DFT results

Calculations on K3CeSc3Se8 (space group R-3m) with r2SCAN+rVV10 yield a ΔE<sub>f</sub> of -1.87 eV per atom.

With r²SCAN, we obtain for Sn<sub>3</sub>Yb (space group Pm-3m, #221) a ΔE<sub>f</sub> of -0.42 eV per atom. Experiment gives it a formation enthalpy of -42.1 kcal/mol, or -0.4564 eV/atom (AuCu3 type).